Simulation summary

1. MgZnTe2 (space group R-3m): GGA-PBE calculated density 5.622 g/cm^3, average nearest-neighbour interatomic distance 2.923 angstrom, unit-cell parameter a 4.145 angstrom, lattice parameter c 20.54 angstrom, ⟨d⟩ from the Te site to its 6 NNs 2.943 angstrom
2. simple cubic Bi: r²SCAN calculated density 10.10 g/cm^3, average nearest-neighbour interatomic distance 3.251 angstrom, unit-cell parameter a 3.251 angstrom, ⟨d⟩ from the Bi site to its 6 NNs 3.251 angstrom [experiment: Bi (native bismuth, R-3m): density 9.8 g/cm³]
3. ErVO3 (space group Pm-3m): GGA-PBEsol calculated density 8.254 g/cm^3, average nearest-neighbour interatomic distance 2.041 angstrom, unit-cell parameter a 3.769 angstrom, ⟨d⟩ from the Er site to its 12 NNs 2.665 angstrom
4. Zr₄CN₃ (space group Cmmm, #65): GGA-PBEsol calculated density 7.261 g/cm^3, average nearest-neighbour interatomic distance 2.282 angstrom, unit-cell parameter a 6.477 angstrom, unit cell dimension b 9.148 angstrom, lattice parameter c 3.234 angstrom, ⟨d⟩ from the Zr site to its 6 NNs 2.288 angstrom